{"formula": "Mn3FeCo2Ni6", "sg": "Pmm2", "case": "biaxial ε∥ = -2%, (001) plane", "xc": "PET-OMat-S (machine-learned potential)", "atomic volume [A^3/atom]": 11}
{"formula": "SiH4", "sg": "C2/c", "case": "at a pressure of 2 GPa", "xc": "evGW@r2SCAN", "calculated Eg^dir [eV]": 9.684}
{"formula": "Pd8Te", "sg": "I4/mmm", "xc": "r²SCAN", "density of states within about 0.2 eV of the Fermi energy [states/eV per atom]": 1.008}
{"formula": "C6H4INO", "sg": "P21", "xc": "rVV10", "remark": "without LO-TO splitting", "highest-frequency Γ mode without LO–TO splitting [cm-1]": 3143}
{"formula": "NiCu", "sg": "P3m1", "case": "at a pressure of 2 GPa", "xc": "WC", "density of states within about 0.2 eV of the Fermi energy [states/eV per atom]": 1.135, "mean Fermi velocity ⟨vF⟩ [10⁵ m/s]": 2.525, "electron spin polarization in an energy window around EF [%]": -59.79, "largest on-site spin moment [Bohr magnetons]": 0.432}
{"formula": "SiSn", "sg": "P-3m1", "xc": "HSE06", "atomic volume [A^3/atom]": 27}
{"formula": "GaBiS2", "sg": "R-3m", "xc": "MACE-MPA-0 (machine-learned potential)", "minimum optical phonon frequency ω_min at the Γ point (imaginary modes negative) [cm-1]": 26.88}
{"formula": "NaLi2MoO4", "sg": "I-42m", "xc": "LAK", "largest on-site spin moment [Bohr magnetons]": 0.752}
{"formula": "TaRh2", "sg": "Immm", "case": "on the lattice of TaPd2", "xc": "PBEsol", "shear sound speed (polycrystalline) [km/s]": 2.327, "θD from elastic constants [K]": 314.0}
{"formula": "CsTl2NbSe4", "sg": "I-42m", "xc": "PBEsol", "atomic volume [A^3/atom]": 32}
{"formula": "LaScAl2O6", "sg": "Imm2", "case": "biaxial ε∥ = +1.6%, (001) plane", "xc": "r²SCAN", "atomic volume [A^3/atom]": 11}
{"formula": "Ag3VSe4", "sg": "Ima2", "xc": "r²SCAN", "magnetic moment [μB/atom]": 0.1}